Computed values

a-SnO2, reaction Sn-O + HCl → Sn-Cl + H-O of one molecule with one Sn-O bond, no molecule present yet, one scissile bond of 1.92 Å chosen for a low-energy TS, Sn to be attacked linked to 6 O, leaving-group O linked to 2 Sn at 140° to that bond | r2SCAN+rVV10 (remark: a learned potential made the glass) | Bader atomic charge Q of the attacked tin centre: 2.54 e | AIM charge on the departing oxygen atom: -1.24 e